compound & space group & system & theory & remark & E$_{form}$ [eV] \\
\hline
PdAg2 & Pnma & neutral Ag vacancy (site 2 of 2), 36-atom cell, Pd-rich & PBEsol & - & 1.06 \\
tetragonal Sr$_{2}$OTe & P4/nmm & neutral strontium vacancy ($\mathrm{V_{Sr}}$) (10-fold site), 32-site supercell, all Δμ = 0 relative to the elemental phases & PBEsol & - & 5.76 \\
rhombohedral HfTaVC$_{2}$ & R3m & neutral hafnium vacancy ($\mathrm{Vac_{Hf}}$), 35-site supercell, all Δμ = 0 relative to the elemental phases & optB86b-vdW & doubtful: it includes the strain energy of another functional's geometry & 5.26 \\
cubic YGaF$_{6}$ & Fm$\bar{3}$m & neutral gallium vacancy ($\mathrm{V_{Ga}}$), 32-site supercell, all Δμ = 0 relative to the elemental phases & r²SCAN+rVV10 & - & 16.57 \\